Computed values

InGaZnO₄ with an amorphous structure, Zn atom (bonded to 4 O at 1.85 to 2.07 Å), defect-free, quenched sample 4
functional: HSE06 on r2SCAN geometries
remark: such values missed their lab check; a learned potential made the glass
⁶⁷Zn C_Q: -29.4 MHz